Simulation summary

Compound & Theory & Remark & Result \\
\hline
the gas-phase reaction MoF6 + NH3 → MoF5(NH2) + HF & r2SCAN-D4//PBE0-D3(BJ) & not checked against measurements; the barrier from the reactants' complex may be much higher & enthalpy of activation at 298 K (one step, relative to separated reactants) 64.7 kJ/mol \\
the gas-phase reaction SeH(nPr) → SeH2 + propene & r2SCAN-D4//PBE0-D3(BJ) & not checked against measurements & one-step enthalpy of the transition state relative to the reactants at 298 K 240.0 kJ/mol \\
gas-phase reaction BiH2(OSiMe3) → BiH + SiMe3(OH) & ωB97M(2)//PBE0-D3(BJ) & not checked against measurements; the products need a change of spin & one-step enthalpy of the transition state relative to the reactants at 298 K 157.0 kJ/mol \\
gas-phase reaction SiH(CH3)3 → Si(CH3)2 + CH4 & optB88-vdW//PBE0-D3(BJ) & the same calculation in ωB97M-V missed its lab check on main-group barriers & Eyring activation enthalpy at 298 K (single step) 285.0 kJ/mol \\